Simulation summary

[PBEsol+D3(BJ)] Cd₂Zn₂SeTe₃ (space group P4̄m2), Br substitutional on Te (Br_Te) (next to 4 Cd), 1/12 substitution: calculated widest gap near the Fermi level = 0.508 eV, calculated gap between filled and empty levels = 0.000 eV